Q: What does HSEsol give for the (11-20) surface of C40 TaSi2 (P6422) (7.9 Å film)?
A: The calculated energy band gap is 0.00 eV.
Measurements on bulk TaSi2 (P6222) find a band gap of 0 eV (a metal, no gap).

Task: estimate the HSE06 hybrid DFT result for a (10-10)-oriented LiRhS2 surface (#164) (6.2 Å film).
Answer: calculated energy band gap 1.08 eV

Q: What does DFT (PBEsol) give for a (0001)-oriented Ca3WN3 surface (#176) (7.5 Å film)?
A: The calculated energy band gap is 0.00 eV.

Q: What does r2SCAN meta-GGA give for MgMo2Ni3 (#123)?
A: The calculated energy band gap is 0.00 eV.

Task: estimate the PBEsol+DMFT result for Ta6RhSb (#115).
Answer: calculated energy band gap 0.00 eV

Task: estimate the DFT (PBEsol) result for ThP2S6 (#84).
Answer: calculated energy band gap 2.44 eV

Task: estimate the r2SCAN meta-GGA result for a (010)-oriented CaAg2GeF8 surface (#65) (11.4 Å film).
Answer: calculated energy band gap 2.30 eV

Task: estimate the r2SCAN meta-GGA result for the (11-20) surface of AuSn2Bi (R-3m) (4.2 Å film).
Answer: calculated energy band gap 0.00 eV

Q: What does B3PW91 give for InGa3AsSb3 (#38)?
A: The calculated energy band gap is 0.82 eV.

Q: What does HSE06 hybrid DFT give for a (001)-oriented NbVMo3 surface (#63) (8.8 Å film)?
A: The calculated energy band gap is 0.00 eV.

Task: estimate the DFT (PBEsol) result for a (010)-oriented HgZn2O3 surface (#43) (10.2 Å film).
Answer: calculated energy band gap 0.55 eV

Q: What does HSE06+D3 give for a sheet of Sb6Se2Te7 (Cm) (2 layers)?
A: The calculated energy band gap is 0.72 eV.